First-principles data

At the r2SCAN level, Ru solute at the Σ9(114)[1-10] STGB in fcc Cu (solute swapped for a Cu atom 3.2 Å from the plane of the boundary, one per 1.08 nm² of boundary area) (remark: this method missed its lab check) shows an E_seg vs. substitutional solute in bulk Cu (E_seg < 0: segregation favored) of 0.06 eV.